We ran CCSD(T)//ωB97X-D3(BJ) on the gas-phase dissociative ionization e⁻ + YCl3(OH2) → YCl3 + H2O⁺ + 2 e⁻ (remark: not checked against measurements) and found that its thermochemical threshold energy at 0 K is 13.75 eV.
We ran PBE0-D3(BJ)//ωB97X-D3(BJ) on the gas-phase DI process e⁻ + Pt(CO)3(NH3) → 2e⁻ + Pt(CO)3⁺ + NH3 (remark: not checked against measurements) and found that its thermochemical threshold energy at 0 K is 8.82 eV.
When a C atom (bonded to 3 H and Ga; C-Ga 1.99 Å) of intact adsorbed GaMe3 on bare (0001) surface of α-Al2O3 (surface coverage 0.73 nm⁻²) is calculated with r²SCAN ΔSCF on r²SCAN+rVV10 geometries (remark: not checked against measurements; at best metastable, as a reacted form is lower), the core-level C 1s binding-energy shift (relative to C bonded to 3 H and Ga in gaseous GaMe3) is 0.04 eV, the initial-state part of the C 1s shift (relative to C bonded to 3 H and Ga in gaseous GaMe3) is 1.13 eV and the final-state (screening) part of the C 1s shift (relative to C bonded to 3 H and Ga in gaseous GaMe3) is -1.09 eV.
We ran PBEsol (partly with r²SCAN force constants) + T-matrix and Boltzmann transport on a Si substitutional on Al (Si_Al) in wurtzite aluminium nitride (q = +1, w/o free-carrier scattering, directional avg.) (remark: the same calculation in r2SCAN missed its lab check on dopants that give free carriers; the defect's scattering is probably a little low) and found that its threshold defect concentration (lowering the lattice thermal conductivity at 300 K by 10%) is 8.5e+19 cm⁻³.
We ran r²SCAN+rVV10 on polar orthorhombic (Pca21) HfO2 with Ti on 6.25% of the cation sites ((111) film at +2% biaxial strain, one quasi-random Hf30Ti2O64 cell, uniform polarization reversal with the polar and spacer layers swapping roles) (remark: this method missed its lab check; real films switch at far lower fields) and found that its intrinsic coercive field from the path's steepest slope (forward) is 10.5 MV/cm and its intrinsic coercive field from the path's steepest slope (backward) is 10.5 MV/cm.
When SiF2 on Si(100)-(2×1) with each dimer atom capped by a single Cl (non-dissociative adsorption, θ = 0.85 nm⁻²) is calculated with r²SCAN+rVV10 (remark: at best metastable, as a reacted form is lower in r2SCAN+rVV10), the net Bader charge on the adsorbate is -0.01 e and the vacuum level shift on adsorption is 0.22 eV.
When the Rh adatom on Al/Rh-terminated CsCl-type RhAl(110) (ideal cut) is calculated with r2SCAN (remark: not checked against measurements; uses lower magnetic states in which it wasn't relaxed), the Vineyard attempt frequency (along [001]) is 7.0 THz and the magnitude of the saddle's imaginary frequency (along [001]) is 1.9 THz.
When the gas-phase dissociative electron attachment e⁻ + Ni(C2H4)(CO)2 → Ni(C2H4)(CO)⁻ + CO is calculated with PBE0-D3(BJ)//ωB97X-D3(BJ) (remark: not checked against measurements; the double hybrid and the other functionals disagree), the thermochemical threshold energy at 0 K is 1.19 eV.
We ran r²SCAN on r²SCAN+rVV10 geometries on a C atom (in C6H18N3Si; bonded to 3 H and N; C-N 1.45 Å) of reacted SiH(NMe2)3 (split into C6H18N3Si (on Ir) and H (on Ir)) on pristine iridium (111) substrate (surface coverage 0.98 nm⁻²) (remark: other products may be lower) and found that its Bader charge of C (ground state) is 0.39 e.
We ran PBE0-D3(BJ)//ωB97X-D3(BJ) on the gas-phase DEA reaction e⁻ + (CH2SiH3)2 → CH2SiH3⁻ + CH2SiH3 (parent molecule: 1,4-disilabutane) (remark: not checked against measurements) and found that its thermochemical threshold energy at 0 K is 2.55 eV.
When a Mo substitutional on W (Mo_W) in tungsten monocarbide [#187] (chemical-potential range limited by precipitation of the pure elements or by vacancies forming spontaneously, without other compounds as competing phases) is calculated with r2SCAN (remark: not checked against measurements), the solution energy (W-rich, Mo from bulk Mo) is 0.04 eV and the solution energy (C-rich, Mo from bulk Mo) is -0.42 eV.
When the gas-phase reaction MoH2Cp2 → MoCp2 + H2 is calculated with transition-state theory on ωB97M-V with Lindemann falloff (remark: this method missed its lab check on main-group rates; spin-contaminated; a bond opens before this saddle, over an unknown barrier; the products need a change of spin), the log10 of an upper bound on the rate constant in s⁻¹ (300 °C, in 100 Pa of N2) is 1.6.
When Mo on the Si site (Mo_Si) in pentamolybdenum trisilicide [#140] (Si 4a site) is calculated with PBEsol + defect scattering theory (remark: not checked against measurements), the residual resistivity in the dilute limit (averaged over directions) is 50.5 μΩ cm per at.%.
We ran r2SCAN on selenium impurity at the CSL Σ9 (221)[1-10] symmetric tilt boundary in fcc copper (one impurity atom per 0.77 nm²) (remark: this method missed its lab check) and found that its segregation energy from a substitutional site in bulk Cu (negative if bound) (most stable site) is -0.64 eV.
We ran HSE06 on r²SCAN geometries on a Zn atom (bonded to 4 O; 2.73 Å from the defect) at interstitial H (charge -1; as a hydroxyl; nearest metals Ga at 2.4 Å, Zn at 2.5 Å, In at 2.6 Å, Zn at 2.7 Å and Ga at 3.1 Å) in amorphous In-Ga-Zn oxide (In:Ga:Zn = 2:1:1) (remark: such values missed their lab check; a learned potential made the glass; metals trap two of the electrons, and in HSE06 such forms are almost never as stable as charge +1; includes a lasting rearrangement of the glass) and found that its quadrupole coupling C_Q of ⁶⁷Zn is -11.6 MHz.
We ran r²SCAN+rVV10 on the reaction [C11H19O2]* + RuO4 → [C11H19O2]O2RuO2* at a full inhibitor layer of 2,2,6,6-tetramethyl-3,5-heptanedione (enol) (bound by Hthd + NH2* → C11H19O2* + NH3; 1.7 per nm²) on non-crystalline Si3N4 with 4.3 surface NH2 and 4.3 surface NH per square nanometer (surface cell area 1.16 nm²) (remark: not checked against measurements; its edge-sharing tetrahedra may be unusually reactive; its electronic state is in doubt; one patch of a glass that a learned potential made; the slab has a lower form) and found that its activation barrier (from the adsorbed state) is 1.00 eV.
When an O substitutional on P (O_P) in In4AsP3 [#215] (atomically ordered alloy) is calculated with r²SCAN+rVV10 with HSE06 band edges (remark: this method missed its lab check), the highest stable charge is 1 e.
We ran RPBE//r²SCAN+rVV10 on the reaction Ni* + 2 Cl* + HNMe2(g) → Ni vacancy + NiCl(NMe2)(g) + HCl(g) at a top Ni atom (originally bonded to 5 Cl) on NiCl2 (10-14) (1.44 nm² supercell) (remark: r2SCAN+rVV10 missed its lab check on which materials etch) and found that its overall reaction energy per atom removed is 2.03 eV.
We ran DD-r²SCAN on interstitial Ir (Ir_i) in baddeleyite-type hafnium dioxide (M_tot = 0 μ_B at q = +1, M_tot = 1 μ_B at q = 0) (remark: one charge is never the lowest (negative U); the carrier changes its orbital on the way; from an extrapolated curve; such barriers missed their lab check, and real ones can be far lower) and found that its classical capture barrier from the configuration-coordinate curves (electron capture at charge +1) is 0.07 eV.
We ran ωB97M-V/SMD//B3LYP-D4 with 12 explicit outer waters and a learned potential's vibrations on the aqueous conversion of [Cu(CO3)(H2O)]⁻ (linear, singlet, ligand bound by 1 O) to [Cu(HCO3)(OH)]⁻ (linear, singlet, ligand bound by 1 O, protonated at O) (balanced by liquid water; ligand, in any protonation state: carbonate) (remark: not checked against measurements; unsure by about 10 kJ/mol) and found that its standard Gibbs energy change at 25 °C is 41.0 kJ/mol.
We ran B2GP-PLYP-D3(BJ)//ωB97X-D3(BJ) on the gas-phase dissociative electron attachment e⁻ + FeCpCl → FeCp + Cl⁻ (remark: not checked against measurements; a ground state's spin is unsure) and found that its thermochemical threshold energy at 0 K is 1.21 eV.
When the reaction Si-C + H2 → Si-H + H-C of one molecule with one Si-C bond in bridged organosilica glass (SiCOH) with 25% CH2 and 75% O bridges (simulated as Si32C16O48H32) (a single 1.88 Å bond, picked for its low TS energy, between the attacked Si (bound to 1 O, 3 C) and the leaving C (bound to 2 H, 2 Si, angles to the bond 107°, 108°, 117°)) is calculated with PBE0-D3(BJ) on r²SCAN+rVV10 geometries (remark: not checked against measurements; the glass is a bond-switching model), the energy of the molecule beside the bond before it reacts (relative to the free gas and the empty glass) is -0.01 eV.
We ran r²SCAN+rVV10 on Hf0.5Zr0.5O2 (Pca2₁) doped with Si at 6.25% of the cation sublattice ((111)-oriented film at -2% biaxial strain, single Hf15Zr15Si2O64 special quasirandom structure) and found that its mean Born effective charge of Si is 4.38 e, its mean Born effective charge of Hf is 5.22 e, its mean Born effective charge of Zr is 5.30 e and its mean Born effective charge of O is -2.60 e.
When baddeleyite-type ZrO2 (P21/c) containing compensating V_O on 3.12% of the O sublattice and 12.5% Al (cation basis) that fills in turn neighboring cation planes whose normal is the polar phase's b axis (Zr28Al4O62 supercell, zero stress) is calculated with PBEsol (remark: not checked against measurements), the shortest edge of the pseudocubic cell is 5.111 Å, the middle edge of the pseudocubic cell is 5.146 Å and the longest edge of the pseudocubic cell is 5.305 Å.
We ran r²SCAN ΔSCF on r²SCAN+rVV10 geometries on a Cl atom (in Cl3MoO; bonded to Mo, and to Co of the surface; one of 2 alike) of the adsorbed product of the step MoOCl4 → MoOCl3* + Cl* on bare Co(0001) (coverage 1.19 per nm²) (remark: its lab check passed, but had no case like this; the product may have lower forms) and found that its core-level Cl 2p3/2 binding energy (from the Fermi level, calibrated to one measured line) is 198.46 eV.
When the gas-phase ion-pair formation e⁻ + GeCl(NMe2) → Ge(NMe2)⁺ + Cl⁻ + e⁻ is calculated with ωB97M-V//ωB97X-D3(BJ) (remark: not checked against measurements), the thermochemical threshold energy at 0 K is 7.03 eV.
We ran LDA + Kubo-Greenwood on PBEsol geometries on antisite disorder in Al3Hf [I4/mmm] (D022 structure, long-range order parameter 0.75, where 1 is ordered and 0 random, atoms at rest, averaged over directions) (remark: not checked against measurements; spin-orbit coupling, which is left out, would probably raise it) and found that its residual resistivity is 134 μΩ cm.
When the surface step TaCl5* + AlI2* → TaCl4* + AlClI2* on the aluminum-terminated (110) face of Al3Ta is calculated with harmonic transition-state theory on optB88-vdW//rev-vdW-DF2 (remark: the same calculation in rev-vdW-DF2 missed its lab check on barriers; the program warned about an electronic state), the log10 of the backward rate constant in s⁻¹ (300 °C, per site at unit coverages) is -0.1.
We ran CCSD(T)//ωB97X-D3(BJ) on gaseous SnH2(OH) (name: dihydrido(hydroxo)tin) (remark: not checked against measurements) and found that its vertical ionization energy is 8.34 eV, its adiabatic ionization energy is 7.46 eV, its vertical electron affinity is 1.44 eV, its adiabatic electron affinity is 2.10 eV and its anion vertical detachment energy is 2.70 eV.
When antipolar orthorhombic (Pbca) ZrO2 with La on 6.25% of the cation sites and compensating vacancies on 1.56% of the O sites, with the dopants filling adjacent cation planes in turn, normal to the polar phase's b axis (Zr30La2O63 supercell, zero stress) is calculated with HSE06 on r²SCAN+rVV10 geometries (remark: not checked against measurements), the energy relative to the polar Pca21 phase is -5.5 meV per formula unit.
We ran r²SCAN + defect scattering theory on a S substitutional on Ni (S_Ni) in nickel monoaluminide [#221] (remark: not checked against measurements) and found that its residual resistivity in the dilute limit is 12.8 μΩ cm per at.%.
We ran PBE0-D3(BJ)//ωB97X-D3(BJ) on the gas-phase dissociative ionization e⁻ + Te(vinyl)2 → Te(vinyl) + C2H3⁺ + 2 e⁻ (remark: not checked against measurements) and found that its thermochemical threshold energy at 0 K is 11.28 eV.